1. a-In–Ga–Zn–O with cation ratio In:Ga:Zn = 10:1:1, In atom (bonded to 6 O; 2.61 Å from the defect) at interstitial H (charge -1; as a hydroxyl; nearest metals Zn at 2.5 Å, In at 2.6 Å, In at 2.6 Å, In at 3.0 Å and In at 3.3 Å): r2SCAN (remark: such values missed their lab check, which had only other elements; a learned potential made the glass; it may ionize in a larger cell; metals trap two of the electrons, and in HSE06 such forms are almost never as stable as charge +1) quadrupole coupling C_Q of ¹¹⁵In -147 MHz, field-gradient asymmetry η 0.72
2. aqueous half-reaction [AuCl(H2O)3]²⁺ + 2 e⁻ ⇌ [AuCl(H2O)] + 2 H2O: ωB97M-V/SMD//B3LYP-D4 with no outer waters and a literature proton hydration energy (remark: this method missed its lab check; the method's mean absolute error on like measurements is 0.49 V) standard reduction potential vs SHE 2.17 V
3. Kr + Tl system (two neutral atoms in free space), lowest electronic state found, head-on collision, by centre-of-mass energy: scalar-relativistic r2SCAN (remark: not checked against measurements) distance of closest approach (at 300 eV) 0.970 Å, distance of closest approach (at 1000 eV) 0.718 Å, distance of closest approach (at 3000 eV) 0.522 Å
4. gas-phase dissociative ionization e⁻ + TaF5(OMe2) → TaF5⁺ + Me2O + 2 e⁻: ωB97M-V//ωB97X-D3(BJ) (remark: not checked against measurements) thermochemical threshold energy at 0 K 14.51 eV